crystal, space group, system, functional, remark, E_form [eV]
Ti2IrCo, P4/mmm, "neutral Co-on-Ti antisite, 32-atom cell, from the pure elements", DFT (PBE), "doubtful: the run may have ended in a false, metastable or unconverged electronic or spin state", 1.32
ordered Ga0.5Al0.5P0.25Sb0.75, R3m, "neutral antisite P on the Ga sublattice (P_{Ga}) (next to 3 P and 1 Sb), 32-atom simulation cell, with respect to the elemental phases", DFT-LDA, doubtful: it includes the strain energy of another functional's geometry, 1.79
ordered Ge0.75Si0.25O2, Immm, "neutral Ge monovacancy (V_{Ge}) (site 2 of 2), 36-atom simulation cell, with respect to the elemental phases", MACE-MPA-0 (machine-learned potential), -, 10.58
NbMoS2Se2, P-6m2, "neutral antisite S on the Se sublattice (S_{Se}), 24-atom simulation cell, with respect to the elemental phases", PBE+D3(BJ), -, -0.45
Cd5HgS6, P3m1, "neutral Cd monovacancy (V_{Cd}) (site 3 of 5), 36-atom simulation cell, with respect to the elemental phases", DFT (PBEsol), -, 3.84
FePdSi4, R-3m, "neutral Fe monovacancy (V_{Fe}), 24-atom simulation cell, with respect to the elemental phases", r2SCAN meta-GGA, -, 1.32
RuC2, Pmmn, "neutral O interstitial, 24-atom cell, Ru-rich", r2SCAN meta-GGA, -, -0.90
YInAlN3, P3m1, "neutral Al self-interstitial (Al_{i}), 24-atom simulation cell, with respect to the elemental phases", r2SCAN meta-GGA, doubtful: it includes the strain energy of another functional's geometry, 4.75